Simulation summary

| formula | system | method | remark | result |
|---|---|---|---|---|
| reaction Ru(C2H5)Cp(CO)2* → Ru(CH3CH)Cp(CO)2* + H* on CO-precovered Ru(0001) (7.5 nm⁻²) | 1.59 nm² cell | RPBE//rev-vdW-DF2 | the reactant is unbound in this method, so this means little | activation barrier from the adsorbed reactant 0.52 eV |
| reaction Hf(MeCp)2(NH2)* → Hf(MeCp)(NH2)* + (MeCp)* on Hf/N-terminated HfN(100) | - | r2SCAN+rVV10//rev-vdW-DF2 | the same calculation in rev-vdW-DF2 missed its lab check; only an estimate, as no saddle converged | activation barrier from the adsorbed reactant 0.19 eV |
| the reaction N2H4* → 2 NH2* on Pt(111) | - | rev-vdW-DF2 | this method missed its lab check; only an estimate, as no saddle converged | activation barrier from the adsorbed reactant 0.58 eV; energy of the transition state relative to the gas-phase reactant -0.96 eV |
| reaction Al(CH3CH(CH2)CH3)3* → Al(CH3CH(CH2)CH3)2* + CH3CH(CH2)CH3* on Al-terminated RuAl(100) precovered with 1.9 acac per nm² | 1.61 nm² cell, acac: acetylacetonate | RPBE//rev-vdW-DF2 | the barrier may be too high, as the path starts above the reactants' lowest state; only an estimate, as no saddle converged; the reactant is unbound in this method, so this means little | activation barrier from the adsorbed reactant 0.71 eV |